DFT results

Within LAK on r2SCAN geometries, a Ga atom (bonded to 5 O; 3.67 Å from the defect) at an O vacancy (charge 0; the missing O was bonded to 2 Ga and 1 Zn; nearest metals Ga at 1.6 Å, Zn at 1.6 Å, Ga at 1.7 Å, Zn at 3.1 Å and In at 3.3 Å) in amorphous InGaZnO4 (remark: such values missed their lab check; a learned potential made the glass) is found to have a quadrupole coupling C_Q of ⁷¹Ga of 23.0 MHz.
Within PBE0-D3(BJ) on r2SCAN+rVV10 geometries, the reaction In-O + HF → In-F + H-O of one molecule with one In-O bond in a-In2O3 (bond selected as typical, In–O distance 2.14 Å, first shell of 6 O for the attacked In and 3 In for the leaving O, In–O–In angles involving the bond 100°, 118°) (remark: a learned potential made the glass; the molecule falls apart with no barrier; the attacked bond doesn't fully break) is found to have a calculated gap of the cell at Γ (in the product) of 2.73 eV.
Pd at an interstitial site in sapphire (aluminium oxide) was studied in DD-RSH-CAM (remark: a lower state may be missing; less sure for a partly filled d or f shell; the host's gap may be too wide; this method missed its lab check), where its transition level above valence band (+2/+1) equals 4.82 eV, its transition level below conduction band (+2/+1) equals 5.16 eV, its transition level above valence band (+1/0) equals 5.73 eV, its transition level below conduction band (+1/0) equals 4.25 eV, its transition level above valence band (0/-2) equals 8.28 eV and its transition level below conduction band (0/-2) equals 1.70 eV.
Within transition-state theory on PBE0-D3(BJ) on r2SCAN+rVV10 geometries, one H2 molecule in a-ZrO2 (remark: not checked against measurements; a learned potential made the glass; for the intact gas, which may also react with the glass; uncertain by an order of magnitude or more; a real film may be far more permeable; in some cells the gas reacts beyond the saddle, or a lower path may be missing) is found to have a log10 of the permeability in mol/(m s Pa) (dilute gas, 25 °C, median over 5 cells) of -49.4, a log10 of the permeability in mol/(m s Pa) (dilute gas, 200 °C, median over 5 cells) of -36.2 and a log10 of the permeability in mol/(m s Pa) (dilute gas, 400 °C, median over 5 cells) of -29.6.
Within r2SCAN+rVV10, the reaction Si-N + NH3 → Si-NH2 + H-N of one molecule with one Si-N bond in hydrogenated amorphous silicon carbonitride (SiCN:H) with 21% H (modelled as Si46N32C26H28) (at one 1.81 Å bond picked as typical, with the attacked Si bonded to 3 N and 1 C, and the leaving N to 3 Si at angles of 113° and 121° to the bond, in the product) (remark: the glass is a bond-switching model; other bonds change too) is found to have a distance from the attacked Si to the leaving N of 2.54 Å, a distance from the attacked Si to the molecule's N of 1.86 Å, a distance from the molecule's N to the transferred H of 3.09 Å and a distance from the leaving N to the transferred H of 1.02 Å.
the Ti + Hf system (two neutral atoms in free space) (spin-polarized (unrestricted), lowest state found) was studied in scalar-relativistic r2SCAN, where its net number of unpaired spins (0.7 Å apart) equals 0.00, its net number of unpaired spins (0.8 Å apart) equals 2, its net number of unpaired spins (0.9 Å apart) equals 2, its net number of unpaired spins (1 Å apart) equals 2, its net number of unpaired spins (1.1 Å apart) equals 2 and its net number of unpaired spins (1.2 Å apart) equals 2.
Within rev-vdW-DF2, Ni(CH3N(CH2)CH2CH2N(CH3)CH3)Cl2 on the Ni/Si-terminated NiSi(111) surface (remark: some starts fell apart, so it may be short-lived) is found to have a shortest bond from adsorbate Ni to surface Si of 2.21 Å, a shortest bond from adsorbate Ni to surface Ni of 2.66 Å, a shortest bond from adsorbate C to surface Si of 1.93 Å, a shortest bond from adsorbate Cl to surface Ni of 2.29 Å, a shortest bond from adsorbate Cl to surface Si of 2.19 Å and a longest C-N bond length within the adsorbate of 1.50 Å.
A C atom (in C9H24N3Zr; bonded to 3 H and N; C-N 1.45 Å) of reacted Zr(NEtMe)4 (split into C9H24N3Zr (on O and Si) and C3H8N (on Si)) on amorphous SiO2 after drying, with 1.4 free OH/nm² and exposed, strained Si centers (adsorption density 0.69 nm⁻²) was studied in r2SCAN ΔSCF on r2SCAN+rVV10 geometries (remark: its lab check passed, but had no case like this; one small patch, and a learned potential made the glass; the surface is metastable, as it has a lower form; other products may be lower), where its core-level C 1s binding energy (from the vacuum level of the adsorbate-free surface, calibrated to one measured line) equals 290.07 eV.
Within DFT-LDA, magnesium- and tin-codoped wurtzite GaN, with 4.17% and 4.17% of cation sites occupied, respectively (no applied stress, one SQS realization with cell contents Ga44Mg2Sn2N48) (remark: not checked against measurements) is found to have a static permittivity perpendicular to c (at fixed strain) of 9.88 and a static permittivity along c (at fixed strain) of 10.94.
Interstitial F in wurtzite BeO (P63mc) was studied in DD-RSH-CAM (remark: the guest may have taken a host atom's site; this charge state isn't settled), where its distance from the F atom to its nearest neighbour, Be (charge +3) equals 1.69 Å and its distance from the F atom to its nearest neighbour, Be (charge +2) equals 1.63 Å.
Rh at an interstitial site in diamond cubic silicon (charge 0, spin 1/2, about C2v symmetry, nucleus: Si with 4 Si at 2.35 to 2.36 Å, 4.53 Å from the atom with the most spin, mean of 4 alike) was studied in DD-PBE0 on HSE06 geometries (remark: sensitive to the k-mesh), where its net spin on the atom (in its Voronoi cell) equals 0.017 electrons.
Within rev-vdW-DF2//r2SCAN+rVV10, InEt3 adsorbed on hydroxylated wurtzite ZnO(0001), with 5.6 bridging OH per nm² (coverage 0.92 per nm², reacted: split into InC4H10 (on O) and C2H5 (on Zn), 1 In-C bond opened) (remark: not checked against measurements; the slab has an unscreened polarization field; other products may be lower) is found to have a reactive adsorption energy from the gas (negative if exothermic) of -2.14 eV.
Within ωB97X-D3(BJ), gaseous Al(NH2)3⁺ (doublet, cation of: triamidoaluminium) is found to have a shortest Al-N distance (center to ligand) of 1.738 Å, a longest Al-N distance (center to ligand) of 1.940 Å, a smallest N-Al-N angle of 109 degrees and a largest N-Al-N angle of 142 degrees.
Within r2SCAN+rVV10, Mo at an interstitial site in monoclinic arsenic(III) selenide (remark: the spin is unsure; a lower state may be missing) is found to have a local moment on the Mo atom (charge +2, in its PAW sphere) of 1.79 μB, a local moment on the Mo atom (charge +1, in its PAW sphere) of 0.50 μB, a local moment on the Mo atom (charge -1, in its PAW sphere) of 0.84 μB and a local moment on the Mo atom (charge -2, in its PAW sphere) of 1.45 μB.
Ru at an interstitial site in monoclinic hafnium dioxide (P2_1/c) (charge -1, spin 1/2, about C1 symmetry, nucleus: O with 3 Hf at 2.03 to 2.12 Å, 2.85 Å from the atom with the most spin) was studied in HSE06 hybrid DFT (remark: this charge is never the stable one), where its principal ¹⁷O hyperfine value (smallest in size) equals -11.4 MHz, its principal ¹⁷O hyperfine value (middle in size) equals -11.4 MHz, its principal ¹⁷O hyperfine value (largest in size) equals -29.4 MHz and its core-polarization part of the isotropic ¹⁷O hyperfine coupling equals 4.69 MHz.
Within r2SCAN meta-GGA, the fcc Cu(111) / 7 atomic planes of Ta-terminated rock-salt TaN(111) / 3 atomic planes of bcc Ta(110) / fcc Cu(111) junction (listed from the bottom up, matched at 19:13:14:19 surface cells, strained by up to 3.9%, each crystal's close-packed rows turned from the last one's by 10° then 16° then 7°, the two leads aligned) (remark: an idealized interface) is found to have a net Bader charge per area of the lower Cu of -4.9 e/nm², a net Bader charge per area of the TaN of 4.5 e/nm², a net Bader charge per area of the Ta of 4.3 e/nm² and a net Bader charge per area of the upper Cu of -3.8 e/nm².
Within r2SCAN meta-GGA, an added In atom in a-Ti42C17N41 (initially placed in the largest voids and relaxed, averaged over sites) (remark: a learned potential made the glass) is found to have a Bader charge of In (at rest) of 0.73 e, a Bader volume of In (at rest) of 19.0 Å³, a magnetic moment of In (at rest) of 0.0 μB and a distance from In to its nearest atom (at rest) of 2.28 Å.
Within r2SCAN meta-GGA, the Σ5 (310)[001] symmetric tilt coincidence-site-lattice boundary in CsCl-type IrAl with S occupying the Ir site (Ir-site substitution, d = 0.9 Å from the GB plane, GB area per solute 0.85 nm²) (remark: not checked against measurements) is found to have a segregation energy from a substitutional site in bulk IrAl (negative if bound) of -1.82 eV.
The reaction Hf(NMe2)4 → C8H23HfN4* + H* (by C-H scission; Hf(NMe2)4 = tetrakis(dimethylamido)hafnium) at a full inhibitor layer of isopropanol (bound by iPrOH → C3H7O* + ½ H2; 3.8 per nm²), less one molecule per cell, on clean Ru(0001) surface (1.57 nm² supercell, gas pressure 10 Pa) was studied in transition-state theory on optB88-vdW//r2SCAN+rVV10 (remark: not checked against measurements; assumes that the H is carried off; no path to this product was searched; the inhibitors move aside, over an unknown barrier; with estimated vibrations), where its log10 of the net rate per site in s⁻¹, ignoring competing reactions (150 °C) equals 0.1, its log10 of the net rate per site in s⁻¹, ignoring competing reactions (250 °C) equals -1.2 and its log10 of the net rate per site in s⁻¹, ignoring competing reactions (350 °C) equals -2.1.
A surface Ti atom (bonded to 8 Si, and to P of the adsorbate; level with the adsorbate-free surface's top heavy atom) beside intact adsorbed PH3 on clean C54-TiSi2(001) (adsorption density 0.64 nm⁻²) was studied in PBEsol ΔSCF on r2SCAN+rVV10 geometries (remark: its lab check passed, but had no case like this; the thin slab distorts; the surface is metastable, as it has a lower form; at best metastable, as a reacted form is lower), where its core-level Ti 2p3/2 binding-energy shift (relative to the substrate's own line) equals 0.33 eV.
Within HISS, antisite N on the Ga sublattice in wurtzite gallium(III) nitride (net magnetization 1 μB (q = -1), 2 μB (q = -2)) (remark: the spin is unsure; such values missed their lab check) is found to have a relaxation energy (charge -1, from the geometry of charge -2) of 0.99 eV, a Huang Rhys factor (charge -1, from the geometry of charge -2) of 19, an effective phonon energy (charge -1, along the -1/-2 configuration coordinate) of 50 meV, a relaxation energy (charge -2, from the geometry of charge -1) of 1.15 eV, a Huang Rhys factor (charge -2, from the geometry of charge -1) of 20 and an effective phonon energy (charge -2, along the -1/-2 configuration coordinate) of 56 meV.
The etch step (*Ge)2(*GeH)GeH + HF(g) + NH3(g) → (*Ge)2(*GeH)GeF + H2(g) + NH3(g) (HF replacing H, with NH3 as the proton's relay) on H-terminated Ge(100)-(2×1) (one H per dimer atom) (supercell cross-section 1.28 nm²) was studied in RPBE//r2SCAN+rVV10 (remark: not checked against measurements), where its co-adsorption energy of both molecules before reaction (negative if bound) equals -0.17 eV, its reaction energy (from the separated reactants to the separated products) equals -0.32 eV, its reaction energy (from the separated reactants to the adsorbed products, before desorption) equals -0.20 eV and its desorption energy of both gaseous products equals -0.12 eV.
P substituting for Si at the (0001) stacking fault in tantalum disilicide (P6_222) (displacement vector 1/6[2-1-10]) was studied in RPBE on r2SCAN geometries (remark: not checked against measurements), where its segregation energy (on the site nearest the fault plane, negative if bound) equals -0.112 eV and its segregation energy (on the lowest site near the fault, negative if bound) equals -0.161 eV.
Within TASK on r2SCAN geometries, B-doped Si3Ge (P-4m2, 6.25% of Ge sites substituted, 7.5×10²⁰ cm⁻³) (ordered alloy, neutral dopants in a periodic supercell, undoped r2SCAN lattice parameters, without SOC) (remark: not checked against measurements) is found to have a calculated band gap of the undoped host of 0.757 eV.